[r2SCAN+rVV10 with HSE06 band edges] tetragonal Ba4As2O(001) grown on SiO2(001) [I-42d], coincidence cell 3: Ev(Ba4As2O) - Ev(SiO2) = 6.07 eV, Ec(Ba4As2O) - Ec(SiO2) = -0.628 eV
[r2SCAN+rVV10 with HSE06 band edges] stannite Cu2CdGeTe4(110) grown on hexagonal MoSe2(0001): Ev(Cu2CdGeTe4) - Ev(MoSe2) = 0.658 eV, Ec(Cu2CdGeTe4) - Ec(MoSe2) = -0.218 eV
[r2SCAN+rVV10 with HSE06 band edges] trigonal Ag2BaS2(10-11) grown on monoclinic HfO2(10-1): Ev(Ag2BaS2) - Ev(HfO2) = 1.95 eV, Ec(Ag2BaS2) - Ec(HfO2) = -1.73 eV
[r2SCAN+rVV10 with HSE06 band edges] cubic AgSbF6(100) grown on cubic NaF(100): Ev(AgSbF6) - Ev(NaF) = 0.380 eV, Ec(AgSbF6) - Ec(NaF) = -5.12 eV